DFT results

Rb2HgSnTe4 (I-42m, No. 121), Ca-for-Rb substitution, 1-in-8 replacement
functional: BLYP
remark: doubtful: it includes the strain energy of another functional's geometry
substitution energy: 0.0 eV

Cd4ZnSeTe4 (I-4m2), Al substituting for Cd (next to 4 Te), 1 in 20
functional: r2SCAN
remark: doubtful
substitution energy: 1.0 eV

MgCu2SiTe4 (I-42m), Ge substituting for Si, 1 in 4
functional: BLYP
remark: doubtful: it includes the strain energy of another functional's geometry
substitution energy: -0.1 eV

Sr2SnO4 (distrontium stannate) (Cmce, No. 64), Ga-for-Sn substitution, 1-in-4 replacement
functional: MACE-MPA-0 (machine-learned potential)
substitution energy: 0.8 eV

Sc2VNi9 (P4/mmm, No. 123), Zr-for-vanadium substitution, 1-in-4 replacement
functional: SevenNet-0 (machine-learned potential)
substitution energy: -0.7 eV

In4NP2As (P1, No. 1), Ru-for-In substitution (site 3 of 4), 1-in-16 replacement
functional: AM05
remark: doubtful: it includes the strain energy of another functional's geometry
substitution energy: 2.0 eV

TaMo3 (P-1), Nb substituting for Mo (site 3 of 4), 1 in 24
functional: SG4
remark: doubtful: it includes the strain energy of another functional's geometry
substitution energy: 0.0 eV

Sc3FeSi3 (C2/m, No. 12), Ti-for-Sc substitution (10-fold site), 1-in-18 replacement
functional: r2SCAN
substitution energy: 0.4 eV

red lead (Pb3O4), Cd-for-Pb substitution (3-fold site), 1-in-12 replacement
functional: HSE06
substitution energy: 0.9 eV

Mg2HfPd9 (P4/mmm, No. 123), In-for-Mg substitution, 1-in-4 replacement
functional: optB86b-vdW
remark: doubtful: it includes the strain energy of another functional's geometry
substitution energy: 0.1 eV

Cu2GeS3 (Imm2), O substituting for S (next to 2 Cu and 2 Ge), 1 in 15
functional: GAM
remark: doubtful: it includes the strain energy of another functional's geometry
substitution energy: -1.0 eV

La2PtCu3Al4 (P-4m2), Si substituting for Al (site 2 of 3), 1 in 16
functional: SevenNet-0 (machine-learned potential)
substitution energy: -0.1 eV